First-principles data

At the r2SCAN meta-GGA level, zinc antimonate (ZnSb₂O₆) (P-31m, #162) shows an effective mass of electrons of 0.27 m_e.
At the r2SCAN+rVV10 level, strontium selenite (SrSeO₃) (P2₁/m, #11) shows a density ρ of 4.76 g/cm3, an energy relative to competing phases of -134 meV per atom and a cohesion energy of 4.75 eV per atom.
According to r2SCAN meta-GGA, K₂Pd₃IrTe₄ (P-4m2, #115) (wavelength: 633, thickness: 10) has a colour coordinate a* of 0.00, a CIELAB yellow-blue coordinate b* of -4, a C* of 4, a planar-surface α_s of 50 %, a daylight transmittance at a film thickness of 10 nm of 68 % and a hyperbolic window width ΔE of 0.00 eV.
At the r2SCAN meta-GGA level, Li₃DySb₂ (P-3m1, #164) shows a cell volume per atom of 21.3 Å³/atom.
According to DFT (PBEsol), LiIn (Pm-3m) has a formation energy from the elements of -0.31 eV per atom.
At the r2SCAN+rVV10 level, GeH2·NH3·H2O (P21/c) shows a magnetic moment per atom of 0.00 μB/atom.
At the r2SCAN+rVV10 level, Tc₆Sn₂Sb₃As₉ (C2, #5) shows a cell volume per atom of 18.0 Å³/atom.
As measured, HfSe2 (CdI2 type, P-3m1) has a band gap of 1.13 eV (indirect, optical absorption). At the HSE06+D3 level, HfSe2 (R-3m) shows a computed bandgap energy of 0.78 eV.
At the r2SCAN meta-GGA level, Ga₃BO₆ (Pna2₁, #33) shows a magnetic moment per atom of 0.00 μB/atom.
At the r2SCAN+rVV10 level, CsSrH₃ (Pm-3m, #221) shows a cell volume per atom of 22.5 Å³/atom.
According to r2SCAN+rVV10, ZrSnS₄ (P-3m1, #164) (gap: HSE06, wavelength: 589, thickness: 500) has a computed Kane energy parameter of the lowest vertical band-to-band transition of 0.00 eV.
According to r2SCAN+rVV10, Mg₂SBr₂ (P-3m1, #164) has a computed Kane energy parameter of the lowest vertical band-to-band transition of 10.20 eV.